We ran rev-vdW-DF2 on AlI on Al/Co-terminated CoAl(110) with 5.5 preadsorbed P atoms/nm² (0.91 nm² cell) (remark: the program warned about an electronic state) and found that its shortest adsorbate-to-substrate Al–Co bond distance is 2.45 Å, its shortest Al-Al bond length at the adsorbate/surface interface is 2.57 Å, its shortest adsorbate-to-substrate Al–P bond distance is 2.91 Å and its Al-I bond length of the adsorbed species is 2.48 Å.